DFT results

Ni6Zn2Ge in P-62m, neutral Ge antisite on the Ni site (Ge_Ni) (12-fold site), 27-atom cell, from the pure elements; DFT (PBEsol); formation enthalpy: 0.22 eV
Ta4V2C3 in P3m1, neutral Ta self-interstitial (Ta_i), 36-atom cell, from the pure elements; r2SCAN meta-GGA; formation enthalpy: 10.61 eV
MnCoNi6 in C2/m, neutral Co antisite on the Mn site (Co_Mn), 32-atom cell, from the pure elements; DFT (PBEsol); formation enthalpy: 0.13 eV
La8P3Se5 in R-3m, neutral Se monovacancy (V_Se) (site 3 of 3), 32-atom cell, from the pure elements; PET-MAD-S 1.6 (machine-learned potential); formation enthalpy: 5.13 eV
SrLaIr4Ge4 in P4/mmm, neutral Ge monovacancy (V_Ge) (site 1 of 2), 30-atom cell, from the pure elements; DFT (PBEsol); formation enthalpy: 2.80 eV
In4Ga2As3Sb3 in P1, neutral In antisite on the As site (In_As) (site 3 of 3), 36-atom cell, from the pure elements; HSE06 hybrid DFT (remark: doubtful: it includes the strain energy of another functional's geometry); formation enthalpy: 2.45 eV
In2GaBSb4 in Pmm2, neutral Ga monovacancy (V_Ga), 32-atom cell, from the pure elements; HSE06 hybrid DFT (remark: doubtful: it includes the strain energy of another functional's geometry); formation enthalpy: 2.40 eV
Mn2Fe4PdNi5 in P2/m, neutral Mn-on-Ni antisite (next to 4 Fe, 4 Mn, 2 Ni and 2 Pd), 24-atom cell, from the pure elements; HSE06 hybrid DFT (remark: doubtful: it includes the strain energy of another functional's geometry); formation enthalpy: 1.54 eV
BiSb5Se6Te3 in P1, neutral Se vacancy (site 6 of 6), 30-atom cell, from the pure elements; DFT-LDA (remark: doubtful: it includes the strain energy of another functional's geometry); formation enthalpy: 1.58 eV
ordered Hf0.5Zr0.5O2 in I4_1md, neutral Hf monovacancy (V_Hf), 24-atom cell, from the pure elements; r2SCAN meta-GGA (remark: doubtful: the cell isn't fully relaxed); formation enthalpy: 17.02 eV
LaNiGa in P6_3/mmc, neutral Ni monovacancy (V_Ni), 24-atom cell, from the pure elements; DFT (PBEsol); formation enthalpy: 1.19 eV
Sc6N5 in C2/m, neutral N monovacancy (V_N) (site 1 of 3), 33-atom cell, Sc-rich; HSE06 hybrid DFT (remark: doubtful: it includes the strain energy of another functional's geometry); formation enthalpy: 0.37 eV
Ta3Si5C8 in Pm, neutral Si monovacancy (V_Si) (site 4 of 5), 32-atom cell, from the pure elements; DFT (PBEsol); formation enthalpy: 2.35 eV
CsKSiH6 in F-43m, neutral Cs monovacancy (V_Cs), 72-atom cell, from the pure elements; MACE-MPA-0 (machine-learned potential); formation enthalpy: 1.51 eV
ScGeSb3Te7 in P3m1, neutral Te monovacancy (V_Te) (site 4 of 7), 36-atom cell, from the pure elements; DFT-LDA (remark: doubtful: it includes the strain energy of another functional's geometry); formation enthalpy: 2.18 eV
Rb2LiAlH6 in P-3m1, neutral F at an interstitial site (F_i), 60-atom cell, from the pure elements; r²SCAN+D3(BJ)-ATM (remark: doubtful: it includes the strain energy of another functional's geometry); formation enthalpy: -3.39 eV
YRh3P in I4mm, neutral Rh monovacancy (V_Rh) (12-fold site), 25-atom cell, from the pure elements; r2SCAN meta-GGA; formation enthalpy: 1.84 eV
Ca2Rh3PtSn4 in P-4m2, neutral Ca monovacancy (V_Ca), 30-atom cell, from the pure elements; DFT (PBEsol); formation enthalpy: 3.18 eV
SrCu4As2 in P42/mnm, neutral As interstitial, 28-atom cell, from the pure elements; DFT (PBEsol); formation enthalpy: 2.41 eV
SnSiGe2 in P1, neutral Ge vacancy (site 3 of 8), 32-atom cell, from the pure elements; HSE06 hybrid DFT (remark: doubtful: it includes the strain energy of another functional's geometry); formation enthalpy: 2.48 eV
BaCuO2 in P3_121, neutral O monovacancy (V_O), 36-atom cell, from the pure elements; DFT (PBEsol); formation enthalpy: 1.92 eV
Pt2PdF9 in P321, neutral Pt vacancy, 36-atom cell, from the pure elements; optB88-vdW (remark: doubtful: it includes the strain energy of another functional's geometry); formation enthalpy: 1.75 eV
Rb2SrCdAs2 in P-4m2, neutral Cd-on-Sr antisite, 24-atom cell, from the pure elements; r2SCAN meta-GGA; formation enthalpy: 1.60 eV
CaAu6Si2 in P4/mmm, neutral Si monovacancy (V_Si), 36-atom cell, from the pure elements; HSE06 hybrid DFT (remark: doubtful: it includes the strain energy of another functional's geometry); formation enthalpy: 1.30 eV